DFT results

a-InGaZnO4 at a low density of 5.24 g/cm³, O atom (neighbours Ga at 1.90 Å (which has 4 O), Ga at 1.96 Å (3 O), Ga at 1.99 Å (4 O); 2.03 Å from the defect) at an O vacancy (charge 0; the missing O was bonded to 2 Ga and 1 Zn; nearest metals Ga at 1.7 Å, Ga at 1.8 Å, Zn at 1.9 Å, Zn at 2.9 Å and Zn at 3.6 Å), broadening of 1 eV, energy axis shifted so the ZnO peak matches experiment
functional: r²SCAN with half a core hole
remark: not checked against measurements; a learned potential made the glass
O K-edge XAS peak cross-section (1st of 4 peaks): 1.24 Mb
σ_peak (O K-edge, 2nd of 4 peaks): 1.10 Mb
σ_peak (O K-edge XAS, peak 3 of 4): 0.44 Mb
maximum cross-section of the 4th of 4 peaks in the O K-edge absorption spectrum: 0.48 Mb

OH-terminated amorphous Al2O3 (7.2 OH nm⁻²), reaction O-H* + MoO2Cl2 → O-MoO2Cl* + HCl at a full inhibitor layer of CF3COOH (bound by CF3COOH + OH* → C2O2F3* + H2O; 3.6 per nm²), less one molecule per cell,, 1.11 nm² supercell
functional: rev-vdW-DF2//r²SCAN+rVV10
remark: not checked against measurements; one patch of a glass that a learned potential made; the slab has a lower form
energy of the transition state with respect to the separated reactants: -0.03 eV
activation energy Ea referenced to the adsorbed state: 0.89 eV
ΔE_rxn (separated reactants → adsorbed products): -0.37 eV
ΔE, separated reactants → separated products: -0.03 eV

B2 AlRu, P incorporated on the Al sublattice (PAl)
functional: RPBE
remark: not checked against measurements
one third of the trace of the isotropic elastic dipole tensor, Tr(P)/3 (positive if the defect expands the lattice): -4.0 eV

tetragonal (P42/nmc) HfO2 with In on 12.5% of the cation sites and Ta on 12.5% of the cation sites, stress-free, one quasi-random Hf24In4Ta4O64 cell
functional: DFT-PBEsol
remark: the same calculation in r2SCAN+rVV10 missed its lab check; the tetragonal cell is distorted, and is tetragonal only on average
relative energy with respect to the ferroelectric Pca2_1 phase: 53.5 meV per formula unit

zinc-blende SiGe (F-43m), vacancy of Si next to interstitial H, an ordered alloy, charge -2, spin 1/2, about Cs symmetry, nucleus: Ge with 3 Si at 2.41 to 2.47 Å and 1 H at 2.69 Å, with the most spin, mean of 2 alike
functional: DD-PBE0 on HSE06 geometries
remark: the isotropic part lacks core polarization
isotropic ⁷³Ge hyperfine constant: -173 MHz
b(⁷³Ge) (hyperfine tensor with A∥ = a + 2b): -7.49 MHz

second transition state in the aqueous cleavage of the Si-Si bond of SiH2(SiH3)-SiH3 (a cluster model of silicon) by NH2O⁻, 3 further explicit waters, etchant at 1 mol/L, associative path; at this point: Si-Si breaks
functional: B3LYP-D4/C-PCM
length of the Si–Si bond to the leaving group: 3.601 Å
magnitude of the imaginary vibrational frequency: 98 cm⁻¹

Si-doped rutile TiO2 (2 Si replacing Ti in 8 formula units), single quasi-random configuration, monoclinic Cm, ideal rutile axes a ≤ b, monodomain at 0 K, cell clamped at its zero-stress dimensions
functional: r²SCAN+rVV10 with PBEsol's Born charges and ε∞
remark: this method missed its lab check; the cell is polar, so this may be a frozen ferroelectric's response; undoped rutile TiO2 comes out much too soft
average static permittivity ⟨εs⟩: 73.6
total (electronic + ionic) dielectric constant along a: 85.5
b-axis static dielectric constant: 85.5
static permittivity εc: 49.7

gas-phase reaction Ga(NMe2)2(OiPr) → Ga(NMe2)(OiPr) + NMe2
functional: ωB97M(2)//PBE0-D3(BJ)
remark: not checked against measurements
enthalpy of bond dissociation at 298 K: 307.7 kJ mol⁻¹

β-Si3N4(0001) with NH2 and NH coverages of 6.0 and 6.0 nm⁻², gain peak (mostly the twist of NH2 bonded to two Si) in the infrared difference spectrum (after less before, reacting groups only, field normal to the surface, 20 cm-1 line width) of the step N-H* + MoCl5 → N-MoCl4* + HCl, cell area 1.5 nm²
functional: r²SCAN+rVV10
remark: not checked against measurements; the product may have lower forms
gain in integrated IR intensity per cell, taken as that of one line of matching height: 73 km/mol

bare Co(0001), ordered monolayer of the phosphonic acid C6H7O3P (R-PO(OH)2 → RPO3* + H2, R = phenyl), 3.17 molecules per nm², 1 per cell
functional: BEEF-vdW on rev-vdW-DF2 geometries
remark: not checked against measurements; uncertain by about 0.2 μB
Δμ_spin of the ferromagnetic slab (coated − uncoated): 0.4 μB per molecule

first intermediate in the aqueous cleavage of the Si-Si bond of SiH(SiH3)(OH)-SiH3 (a cluster model of silicon) by HF2⁻, 3 further explicit waters, etchant at 1 mol/L, associative path; at this point: adduct
functional: ωB97M-V/SMD//B3LYP-D4
Si(central)–Si(leaving) Wiberg index: 0.95
intrinsic atomic orbital partial charge on the central silicon atom: 0.73 e
IAO-derived partial atomic charge on the Si being displaced: 0.32 e
Wiberg bond index (WBI) for the new Si-F bond: 0.34

single Sn atom inserted into an amorphous SiN:H network with 20 at.% H, Fermi level in the centre of the gap
functional: HSE06 on r²SCAN geometries
remark: not checked against measurements; the glass is a bond-switching model; no lower charge was tried; the guest binds to a flaw of the glass in some cells
equilibrium charge state: 0.00 e

perovskite NaNbO3, stress-free, space group R3c, pseudocubic axes a ≤ b ≤ c, single domain at 0 K and fixed strain
functional: DFT (LDA)
remark: the same calculation in r2SCAN+rVV10 missed its lab check; functionals give different space groups; the cell is polar, so this may be a frozen ferroelectric's response
differential permittivity along a averaged over fields from −1 to +1 MV/cm: 53.5
induced dipole moment per unit volume along a at 1 MV/cm (stiffer bias polarity): 3.88 μC/cm²
capacitive energy density at an a-axis electric field of 1 MV/cm with the stiffer polarity: 1.83 J/cm³
field-induced polarization along a at 1 MV/cm (softer sense): 5.42 μC/cm²
stored energy density at 1 MV/cm along a (softer field polarity): 2.89 J/cm³

a Si dangling bond (backed by two Ge and one Si) near the interface of HfO2/SiO2 on Si0.75Ge0.25(001) strained to Si, 0.6 Å into the Si0.75Ge0.25 from interface 4, the lower (001) face of Si0.75Ge0.25 against SiO2, total charge 0, reaction: Si• + NH3 → Si-NH2 + H
functional: DFT-r2SCAN
remark: one path at one site in one model; the bonds that change differ from those named; the released atom ends up bonded, not free; only H's modes are counted; not checked against measurements
zero-point energy of the transition state minus that of the reactant state, with hydrogen: -0.237 eV
ΔZPE of the forward barrier for D: -0.167 eV
zero-point energy correction to the reverse barrier for hydrogen: -0.061 eV
ZPVE correction to the reverse reaction barrier with D: -0.043 eV
zero-point energy of the products minus that of the reactants, with hydrogen: -0.176 eV
zero-point energy contribution to ΔE of reaction, with deuterium: -0.124 eV

diamond cubic Si, complex formed by an interstitial H atom and B at a substitutional site (H_{i}–B_{Si}), charge 0, C3v symmetry, atom: the defect's B, with 1 H and 3 Si as neighbours
functional: DFT-r2SCAN
on-site force constant along the stiffest axis (all other atoms fixed): 14.4 eV/Å²
self-force constant along the middle principal axis with the rest of the lattice frozen: 14.2 eV/Å²
on-site IFC (softest axis, other atoms fixed): 11.6 eV/Å²

gas-phase ion-pair formation e⁻ + SiH2Me → SiH2⁻ + CH3⁺ + e⁻
functional: CCSD(T)//ωB97X-D3(BJ)
remark: not checked against measurements
reaction threshold energy from thermochemistry at 0 K: 11.46 eV

H diffusion along the (11-22)[1-100] symmetric tilt grain boundary in hcp Ru
functional: DFT-r2SCAN
remark: this method missed its lab check
activation energy for diffusion along [1-100] (including any defect formation energy): 0.62 eV
activation energy for diffusion along [11-2-3] (including any defect formation energy): 0.45 eV
activation energy difference relative to bulk diffusion, along the easiest direction: -0.07 eV
difference between grain-boundary and bulk activation energies plus segregation energy (lowest-barrier direction): -0.17 eV

hydroxylated m-HfO2(-111) slab with 2.3 singly coordinated and 2.3 bridge-bonded OH groups per nm² of surface, C atom (in C8H13HfO; bonded to 3 C and Hf) of the adsorbed product of the step O-H* + Hf(MeCp)2Me(OMe) → O-Hf(MeCp)Me(OMe)* + MeCpH, 0.76 nm⁻² coverage
functional: HSE06 ΔSCF on r²SCAN+rVV10 geometries
remark: its lab check passed, but had no case like this; the product may have lower forms
C 1s XPS peak position on a binding-energy scale zeroed at the adsorbate-free surface's vacuum level and calibrated with one measured line: 289.92 eV

HCl adsorbed on bare 4H-SiC(11-20), coverage 0.93 per nm², reacted: split into Cl (on Si) and H (on C), 1 Cl-H bond opened
functional: r²SCAN+rVV10
remark: this method missed its lab check; other products may be lower
energy of reactive adsorption from the gas phase, negative for exothermic adsorption: -3.34 eV

single Mo atom on freestanding 1H-MoS2 monolayer with one S vacancy in the top S layer
functional: r²SCAN+rVV10
remark: not checked against measurements; from below, a trap on the path costs more to leave; assumes that the spin changes freely
activation energy for passing through the sheet from above, starting from the landing site: 3.73 eV
through-sheet diffusion barrier from below, starting at the landing site: 1.72 eV

OH adsorbed on bare Ta(110), coverage 0.81 per nm², reacted: split into O (on Ta) and H (on Ta), 1 O-H bond opened
functional: rev-vdW-DF2
remark: the same calculation in r2SCAN+rVV10 missed its lab check; other products may be lower
energy of reactive adsorption from the gas phase, negative for exothermic adsorption: -6.64 eV

cubic RuSi (Pm-3m, #221), (210) facet, outer planes as cut: Ru/Si/Ru/Si at depths of 0.0/0.7/1.3/2.0 Å
functional: RPBE//rev-vdW-DF2
remark: not checked against measurements
work function: 4.14 eV

amorphous mixed oxide of indium, gallium and zinc in the atomic proportions 2:1:1, Zn atom (neighbours O at 1.92, 1.96, 1.99 and 2.20 Å; H at 1.69 Å; nearest metal Zn at 2.73 Å; 1.69 Å from the defect) at interstitial H (charge -1; as H on metal; nearest metals Zn at 1.7 Å, In at 1.9 Å, In at 2.6 Å, Zn at 2.7 Å and In at 3.0 Å)
functional: HSE06 on r²SCAN geometries
remark: such values missed their lab check; a learned potential made the glass; usually not the lowest form at this charge
QCC C_Q for Zn-67: 17.6 MHz
asymmetry parameter of the nuclear quadrupole interaction: 0.20

Pca2_1 Hf0.5Zr0.5O2:(La,Ga) with 3.12% La and 3.12% Ga on the cation sublattice and 1.56% charge-compensating V_O on the O sublattice, no applied stress, one SQS realization with cell contents Hf15Zr15LaGaO63
functional: DFT-r2SCAN
remark: not checked against measurements
a-axis length: 5.268 Å
lattice parameter b: 5.045 Å
unit-cell parameter c: 5.101 Å